Simulation summary

1. Si₃Ti₅ (P6₃/mcm), N at a vacancy of Si near Si on Ti's site, replacing one 4d Ti atom: r2SCAN + defect scattering theory (remark: not checked against measurements; only the initial slope, as a whole at.% may add far less; probably only metastable against splitting into two defects) residual resistivity in the dilute limit (averaged over directions) 113 μΩ cm per at.%, residual resistivity in the dilute limit (along a) 133 μΩ cm per at.%, residual resistivity in the dilute limit (along c) 73.4 μΩ cm per at.%
2. AlPt (P2₁3), rearranged defect that replaces one Al with N: PBEsol + defect scattering theory (remark: not checked against measurements; only the initial slope, as a whole at.% may add far less; may not be converged with the cell's size; less reliable, as a host atom has left its site; spin-orbit coupling would change it) residual resistivity in the dilute limit 192 μΩ cm per at.%
3. AuAl2 (Fm-3m), C at a vacancy of Au near Au on Al's site: LAK + defect scattering theory (remark: not checked against measurements; less reliable, as a host atom has left its site; spin-orbit coupling would change it) residual resistivity in the dilute limit 16.3 μΩ cm per at.%
4. Al₂Lu (Fd3̄m), V_Lu–Nᵢ: LAK + defect scattering theory (remark: not checked against measurements) residual resistivity in the dilute limit 45.5 μΩ cm per at.%
5. AlZr (Cmcm), one excess Zr atom, having taken the site of one Al, which it pushed off: PBEsol + defect scattering theory (remark: not checked against measurements; less reliable, as a host atom has left its site; may depend on the cell's size; another form may be the real one) residual resistivity in the dilute limit (averaged over directions) 62.2 μΩ cm per at.%
6. Cu2Al3 (P-3m1), O at a vacancy of Cu near Cu on Al's site, replacing one 1a Al atom: RPBE + defect scattering theory (remark: not checked against measurements) residual resistivity in the dilute limit (averaged over directions) 25.3 μΩ cm per at.%
7. CaSi₂ (R3̄m), V_Si–Oᵢ, vacancy on the 6c Si site whose nearest neighbor is Si at 2.38 Å: PBEsol + defect scattering theory (remark: not checked against measurements) residual resistivity in the dilute limit (averaged over directions) 76.2 μΩ cm per at.%
8. MoSi₂ (I4/mmm), V_Mo–Bᵢ, in a hole beside the vacant site: r2SCAN + defect scattering theory (remark: not checked against measurements; only the initial slope, as a whole at.% may add far less) residual resistivity in the dilute limit (averaged over directions) 469 μΩ cm per at.%, residual resistivity in the dilute limit (along a) 511 μΩ cm per at.%, residual resistivity in the dilute limit (along c) 385 μΩ cm per at.%
9. Al₃Zr₄ (P6/mmm), one excess Zr atom, having taken the site of one Al, which it pushed off: LAK + defect scattering theory (remark: not checked against measurements; less reliable, as a host atom has left its site) residual resistivity in the dilute limit (averaged over directions) 105 μΩ cm per at.%
10. ZrSi (Cmcm), interstitial N next to a vacancy of Zr: PBEsol + defect scattering theory (remark: not checked against measurements) residual resistivity in the dilute limit (averaged over directions) 71.3 μΩ cm per at.%
11. Al₆Re (Cmcm), V_Re–Oᵢ: PBEsol + defect scattering theory (remark: not checked against measurements; only the initial slope, as a whole at.% may add far less; probably only metastable against splitting into two defects) residual resistivity in the dilute limit (averaged over directions) 135 μΩ cm per at.%
12. Al₅Mo (R3̄c), V_Al–Cᵢ, vacancy on the 18e Al site, in a hole beside the vacant site: r2SCAN + defect scattering theory (remark: not checked against measurements) residual resistivity in the dilute limit (averaged over directions) 43.0 μΩ cm per at.%, residual resistivity in the dilute limit (along a) 44.2 μΩ cm per at.%, residual resistivity in the dilute limit (along c) 40.7 μΩ cm per at.%